Calculated properties

DFT-r2SCAN run on HfZrCu [Fmmm, No. 69], (110) surface plane finished: work function = 3.24 eV
DFT-r2SCAN run on Li2NiSi [F-43m, No. 216] finished: formation energy = -0.34 eV/atom
DFT-r2SCAN run on Cs2NaFeF6 [Fm-3m, No. 225] finished: density = 4.60 g/cm³, energy above competing phases = -30 meV/atom, cohesive energy = 4.18 eV/atom
Boltzmann transport with scattering in proportion to the density of states (r²SCAN's bands fitted to HSE06's, with spin-orbit coupling) run on Ca2BiSbO6 [P21/c], temperature: 600, bands: hse06, doping: 21 finished: Seebeck coefficient with 10²¹ electrons per cm³ at 600 K, with scattering in proportion to the density of states = -13 μV/K, Seebeck coefficient with 10²¹ holes per cm³ at 600 K, with scattering in proportion to the density of states = 79 μV/K
r²SCAN+U+rVV10 run on Cu(CO)(N2)(BF4) [Cm, No. 8], (31-1) surface plane finished: surface energy = 0.12 J/m2
DFT-r2SCAN run on MgCd2As2 [Ibca, No. 73] finished: net magnetic moment = 0.00 μB/atom
DFT-r2SCAN run on Si10C9 [C222, No. 21] finished: formation energy = -0.24 eV/atom
DFT-r2SCAN run on Li5Sr2Mg2O2F9 [Cmcm, No. 63] finished: formation energy = -3.42 eV/atom
r²SCAN+U run on monazite-type CeVO4 [P21/c, No. 14] (remark: the magnetic order is undecided) finished: largest atomic moment = 0.93 μB, magnetisation = 0.14 T, lead of parallel spins over the best other order = 0.0 meV per magnetic atom
r²SCAN+rVV10 run on AlHCl2 [Immm, No. 71] finished: net magnetic moment = 0.00 μB/atom
DFT-r2SCAN run on Li3Pt4Ge [Cmmm, No. 65] finished: net magnetic moment = 0.00 μB/atom
DFT-r2SCAN run on Fe7Ru2Si9 [P-3m1, No. 164], (01-16) surface plane, spin-paired calculation finished: surface energy = 1.75 J/m2
DFT-r2SCAN run on WMoTe2Se2 [P-6m2, No. 187], carriers: electrons, per-atom: 0.05 finished: superconducting temperature with 0.05 electrons per atom in r2SCAN = 2.4 K, superconducting temperature by anisotropic theory with 0.05 electrons per atom in r2SCAN = 2.6 K, electron-phonon coupling λ with 0.05 electrons per atom in r2SCAN = 0.58, logarithmic mean energy of the phonons that couple with 0.05 electrons per atom in r2SCAN = 11.1 meV
DFT-r2SCAN run on Ge2Si2OS7 [I41/a] finished: net magnetic moment = 0.00 μB/atom
DFT-r2SCAN run on Sc4N3 [I4/mmm, No. 139] finished: net magnetic moment = 0.00 μB/atom
DFT-r2SCAN run on Na4Ca4Mn8Sn3Sb5 [P4mm, No. 99] finished: largest atomic moment = 4.13 μB, magnetisation = 0.00 T, size of the spin polarisation at Fermi level = 0.00 %, lead of parallel spins over the best other order = -227 meV per magnetic atom
DFT-r2SCAN run on CoIrAl6 [P-6m2, No. 187], (0001) surface plane, spin-paired calculation finished: surface energy = 1.60 J/m2
G0W0@r²SCAN run on Lu3Se4 [C2/m, No. 12], start: r²SCAN finished: lifetime of electrons at 2 eV by G0W0 = 3.8 fs, inelastic mean free path of electrons at 2 eV by G0W0 = 1.8 nm, inelastic mean free path of electrons at 5 eV by G0W0 = 0.6 nm
DFT-r2SCAN run on InO [Pbca, No. 61], (101) surface plane (remark: perhaps lowered by a distortion) finished: surface energy = 0.88 J/m2
DFT-HSE06 run on CaPt2O5 [Cmcm, No. 63] finished: net magnetic moment = 0.00 μB/atom
DFT-r2SCAN run on ZnBe5O6 [P31m, No. 157], temperature: 300 finished: lattice thermal conductivity in its best direction at 300 K by the Boltzmann equation in r2SCAN = 47.24 W/(m K), mean lattice thermal conductivity with one isotope of each element at 300 K by the Boltzmann equation in r2SCAN = 45.98 W/(m K), share of the heat-carrying phonons' scattering that is by four-phonon collisions at 300 K by the Boltzmann equation in r2SCAN = 3.8 %, free path beyond which half of the heat is carried at 300 K by the Boltzmann equation in r2SCAN = 129.1 nm, lattice thermal conductivity along a at 300 K by the Boltzmann equation in r2SCAN = 42.89 W/(m K), lattice thermal conductivity along b at 300 K by the Boltzmann equation in r2SCAN = 42.89 W/(m K)
DFT-r2SCAN run on YZr2B6 [P6/mmm, No. 191], (20-21) surface plane finished: surface energy = 2.84 J/m2
DFT-r2SCAN run on Sn4Sb [I41/a, No. 88], (123) surface plane finished: work function = 4.25 eV
DFT-r2SCAN run on CaTm3HO2F6 [P21/m, No. 11] finished: formation energy = -3.91 eV/atom
DFT-r2SCAN run on LuBiS3 [Pnma, No. 62] finished: density = 6.59 g/cm³, energy above competing phases = 24 meV/atom, cohesive energy = 4.45 eV/atom
G0W0@r²SCAN, with spin-orbit coupling where it matters, at 300 K run on Ca2GeTeO7 [Imma, No. 74], start: r²SCAN, carriers: holes finished: density-of-states mass of the holes by G0W0 = 3.17 mₑ
r²SCAN+rVV10 run on Cs7AgPb8 [Pa-3, No. 205] finished: bulk modulus = 13 GPa
DFT-r2SCAN run on NdCoSb2 [P4/nmm, No. 129] finished: formation energy = -0.68 eV/atom
DFT-r2SCAN run on D88 Ti5Si3, (10-11) surface plane finished: work function = 3.55 eV; vs measured: Ti5Si3 (P63/mcm): work function = 3.71 eV
DFT-r2SCAN run on NaCa2PbSe3Br [Pmmm, No. 47] finished: bulk modulus = 44 GPa
DFT-r2SCAN run on Ti3Ni20P6 [Fm-3m, No. 225] finished: volume = 11.3 Å³/atom
DFT-r2SCAN run on Mn2NiBe [P4/nmm], (112) surface finished: surface energy = 1.89 J/m2